Within r2SCAN+rVV10 on rescaled rev-vdW-DF2 geometries, Co in place of one Ru atom 0.7 Å below the Ru(10-10) surface (remark: the same calculation in rev-vdW-DF2 missed its lab check on pure metals; its moment differs between functionals, so its structure may too) is found to have a substitutional defect formation energy E$_{f}$ (μ_Co from ferromagnetic bulk Co, μ_Ru from bulk Ru) of 0.03 eV.
Y substituting for Ta in amorphous Ta$_{39}$Al$_{14}$N$_{47}$ (mean over sites) was studied in r2SCAN (remark: not checked against measurements; a learned potential made the glass), where its E$_{f}$ of the substitutional defect relative to bulk Y and bulk Ta equals -0.50 eV.
Sb in place of one Co atom 3.8 Å below the Co/Si-terminated CoSi2(110) surface was studied in r2SCAN+rVV10 on rescaled rev-vdW-DF2 geometries (remark: the same calculation in rev-vdW-DF2 missed its lab check on pure metals), where its E$_{f}$(Sb_Co) vs. SbH$_{3}$(g) − 3/2 H$_{2}$(g) and FM solid Co equals 2.52 eV.
rhodium replacing one tantalum atom 0.9 Å below the nitrogen-terminated (10$\bar{1}$1) face of ε-phase TaN was studied in r2SCAN+rVV10 on rescaled rev-vdW-DF2 geometries (remark: the same calculation in rev-vdW-DF2 missed its lab check on pure metals; a host atom moved far off its site), where its substitutional energy of Rh at the Ta site (μ_Rh and μ_Ta from the pure solids) equals 2.08 eV and its segregation energy ΔE$_{seg}$ referenced to a like site 3.3 Å beneath the surface (negative values favour this site) equals -1.19 eV.
Within r2SCAN+rVV10 on rescaled rev-vdW-DF2 geometries, Al-terminated θ-CuAl$_{2}$(001) with one Cu atom 1.0 Å below the surface replaced by Sc (Sc relaxes off the site) (remark: the same calculation in rev-vdW-DF2 missed its lab check on pure metals; a whole plane shifted sideways, so it may depend on the slab's size) is found to have a substitutional energy of Sc at the Cu site (μ_Sc and μ_Cu from the pure solids) of 0.32 eV.
Within BEEF-vdW on rescaled rev-vdW-DF2 geometries, Nb substituting for one Si atom at a depth of 5.1 Å in Si/Ti-terminated Ti$_{5}$Si$_{3}$(0001) (remark: the same calculation in rev-vdW-DF2 missed its lab check on pure metals) is found to have a substitutional energy of Nb at the Si site (μ_Nb and μ_Si from the pure solids) of 3.37 eV.
substitutional Sn on the Si site 2.3 Å below the Mo/Si-terminated (110) surface of tetragonal MoSi$_{2}$ was studied in RPBE on rescaled rev-vdW-DF2 geometries (remark: the same calculation in rev-vdW-DF2 missed its lab check on pure metals), where its E$_{sub}$ (Sn replacing Si, solid α-Sn and solid Si references) equals 2.26 eV and its segregation energy ΔE$_{seg}$ referenced to a like site 4.5 Å beneath the surface (negative values favour this site) equals 0.09 eV.
P substituting for Nb in amorphous NbN (mean over sites) was studied in PBEsol on r2SCAN geometries (remark: not checked against measurements; a learned potential made the glass), where its E$_{f}$ of the substitutional defect relative to bulk P and bulk Nb equals 2.87 eV.
Within rev-vdW-DF2, Nb substituting for one Al atom at a depth of 4.2 Å in Al/Ni-terminated NiAl(110) (remark: this method missed its lab check on pure metals) is found to have a substitutional energy of Nb at the Al site (μ_Nb and μ_Al from the pure solids) of 1.50 eV.
Within BEEF-vdW on rescaled rev-vdW-DF2 geometries, a single Rh-for-Si substitution 5.0 Å under the mixed Ni–Si termination of NiSi(010) (axes b < a < c) (remark: the same calculation in rev-vdW-DF2 missed its lab check on pure metals) is found to have a substitutional energy of Rh at the Si site (μ_Rh and μ_Si from the pure solids) of 1.72 eV.
Within r2SCAN+rVV10 on rescaled rev-vdW-DF2 geometries, the Sc_Cu defect 1.2 Å below the Cu(110) surface (remark: the same calculation in rev-vdW-DF2 missed its lab check on pure metals) is found to have a substitutional energy of Sc at the Cu site (μ_Sc and μ_Cu from the pure solids) of -0.35 eV and a segregation energy ΔE$_{seg}$ referenced to a like site 3.7 Å beneath the surface (negative values favour this site) of -0.38 eV.
Within BEEF-vdW on rescaled rev-vdW-DF2 geometries, Pd in place of one Si atom 2.7 Å below the Si-terminated IrSi(011) surface (axes b < a < c) (remark: the same calculation in rev-vdW-DF2 missed its lab check on pure metals) is found to have a substitutional energy of Pd at the Si site (μ_Pd and μ_Si from the pure solids) of 3.07 eV.